DFT results

Calculations on a (100)-oriented triclinic C$_3$H$_8$Cl$_5$N$_2$NaO$_2$Os surface [P-1] (top layer H, then H, C (out of CHN), N (out of HNClO), Cl, C, HClO (out of HNClO), H, HN (out of CHN), C, NaOs and H) with r2SCAN+rVV10 yield a perpendicular relaxation of the outermost hydrogen atoms away from the slab's central plane of -1.41 Å.